Computed values

compound	symmetry	system	method	remark	result
YNi4B	P6/mmm	averaged over orientations, single crystal with fully diffuse surfaces	PBEsol + a Boltzmann size-effect model	not checked against measurements; its bulk resistivity comes from a calculation that missed its lab check	ρ_film (5 nm, 295 K) 42.0 μΩ·cm; ρ_film (10 nm, 295 K) 32.2 μΩ·cm; ρ_film (20 nm, 295 K) 27.0 μΩ·cm; ρ_film (50 nm, 295 K) 23.9 μΩ·cm
single In atom on free-standing 1L 1H-MoS2 with one S vacancy in the upper face at ε = +4% (biaxial tension)	-	adatom arriving from the upper side, at its relaxed position, 80-atom periodic layer	HSE06+rVV10 on r2SCAN+rVV10 geometries	-	HOMO energy referenced to vacuum at the atom-bearing face -5.99 eV; absolute LUMO level on the vacuum scale, atom side -4.76 eV
bare Cu(111) slab	-	reaction [C4H9S]* + Hf(NEtMe)4 → NEtMe* + [C4H9S]Hf(NEtMe)3* (Hf(NEtMe)4 = tetrakis(ethylmethylamido)hafnium) at a full inhibitor layer of butanethiol (bound by BuSH → C4H9S* + ½ H2; 6.1 per nm²), less one molecule per cell,, cell footprint 1.48 nm²	r2SCAN+rVV10	not checked against measurements; a product has no bond to the surface, and might desorb; a surface atom is drawn up, over an unknown barrier	ΔE, separated reactants → adsorbed products 1.96 eV
rutile TiO2 with 2 Ti replaced by Al and 1 oxygen vacancy in a supercell of 8 formula units	-	min-energy config. found, (110) film, 50% of full strain to RuO2 lattice, SG Cm, ideal rutile axes, a ≤ b	r2SCAN+rVV10	not checked against measurements	unit-cell edge length a 4.498 Å; cell length b 4.498 Å; c 3.030 Å; V_cell/Z 30.63 Å³; max(abs(α − 90°), abs(β − 90°), abs(γ − 90°)) 1.6 degrees
GaAl7N8	Cm, monoclinic	Ga-site Si, atomically ordered alloy	DFT-HSE06	-	d_min(Si–N), q = +1 1.78 Å; displacement of Si from the lattice site in charge state +1 0.00 Å
oxygen atom at a regular site near the amorphous HfO2/amorphous In2O3 interface	-	4.2 Å into the amorphous In2O3 from interface 2, total charge +1, reaction: O-H → H on another O, sought towards the channel's middle	HISS	one path at one site in one model; an end point may not be fully relaxed; may include a change elsewhere in the stack; not checked against measurements	reverse barrier 0.47 eV
gaseous iPrCp	-	name: isopropylcyclopentadienyl radical	ωB97X-D3(BJ)	-	E_ZPE 4.501 eV
pair of neutral Ti and Ni atoms in vacuum	-	lowest state identified, atoms colliding head-on, vs. initial relative kinetic energy	scalar-relativistic r2SCAN	not checked against measurements; r2SCAN's free Ti atom has a configuration that isn't the lowest in CCSD(T)	minimum internuclear distance at a collision energy of 1 eV 1.510 Å; minimum internuclear distance at a collision energy of 3 eV 1.436 Å; minimum internuclear distance at a collision energy of 10 eV 1.295 Å; minimum internuclear distance at a collision energy of 30 eV 1.123 Å; minimum internuclear distance at a collision energy of 100 eV 0.903 Å
a-In–Ga–Zn–O with cation ratio In:Ga:Zn = 5:1:3	-	Zn atom (bonded to 4 O; 3.71 Å from the defect) at an O vacancy holding one H (charge +1; as H on metal; the missing O was bonded to 3 In and 1 Zn; nearest metals Zn at 1.8 Å, In at 2.2 Å, In at 2.3 Å, In at 2.5 Å and In at 3.6 Å)	DFT-r2SCAN	such values missed their lab check; a learned potential made the glass	⁶⁷Zn quadrupolar coupling constant C_Q 18.2 MHz; asymmetry η_Q of the quadrupole coupling tensor 0.47
O3 on an amorphous HfO2 film surface with [OH] = 6.7 nm⁻²	-	adsorbed without dissociation, 0.84/nm²	HSE06-D3//r2SCAN+rVV10	not checked against measurements; the gap nearly closes, so it's sensitive to the cell and method; one small patch, and a learned potential made the glass	adsorption energy (negative if bound) -0.28 eV
aqueous oxidation of the Si-Si bond of SiH2(OH)-SiH2PH2 (a cluster model of phosphorus-doped silicon) by HO2⁻	-	microsolvated by 3 additional H2O, c(etchant) = 1 mol/L, oxidation in multiple steps	DLPNO-CCSD(T)/CBS//B3LYP-D4 plus ωB97M-V/SMD solvation	this method missed its lab check	Gibbs free energy barrier at 25 °C (largest rise from the reactants or any preceding minimum) 36.9 kJ/mol; log10 of the pseudo-first-order Eyring rate constant per bond in s⁻¹ at 25 °C and 1 mol/L etchant 6.3
GaN	-	Sn at an interstitial site, minimum-energy geometry along the jump path	DFT-HSE06	a rival form or path lies close; not checked against measurements	relaxation volume of the defect with charge +2, electron chemical potential at the VBM 26.5 Å³; charge-state +2 relaxation volume, Fermi level pinned to the conduction band edge 38.7 Å³
adlayer of Me-amd on Si-terminated MnP-type RhSi(011) (axes b < a < c)	-	1.58 nm² cell, Me-amd: N,N'-dimethylacetamidinate	RPBE//rev-vdW-DF2	not checked against measurements; a forced packing, past saturation	mean energy of formation per adspecies at a surface density of 5.1 nm⁻², relative to CH4(g), NH3(g) and H2(g) 6.67 eV
one platinum atom on free-standing monolayer 1H-MoS2 with a vacancy of one molybdenum and three of its sulfur neighbours (cut from the upper face)	-	-	r2SCAN+rVV10	this method missed its lab check	E_ads at the most favorable site, referenced to the isolated atom, positive for binding 6.88 eV; saddle-point energy for passing through, measured from the free-atom limit -5.01 eV; energy at the most stable site relative to bulk Pt -0.77 eV; relative energy of the pass-through transition state (zero: Pt atom in its bulk) 1.10 eV; energy relative to an adatom on the pristine sheet at its deepest site -3.76 eV; relative energy of the pass-through transition state (zero: adatom on pristine sheet) -1.90 eV
gas-phase dissociative ionization e⁻ + InH2(OMe) → InH(OMe) + H⁺ + 2 e⁻	-	-	r2SCAN-D4//ωB97X-D3(BJ)	not checked against measurements	0 K thermochemical limit for the reaction 16.41 eV
ligand substitution [Y(H2O)8]³⁺ + HPO4²⁻ → [Y(HPO4)(H2O)7]⁺ + H2O in water	-	ligand, in any protonation state: phosphate	r2SCAN-D4/SMD//B3LYP-D4 with 12 explicit outer waters	the same calculation in ωB97M-V/SMD missed its lab check; the method's mean absolute error on like measurements is 1.9 log units	log K for binding at 25 °C 8.6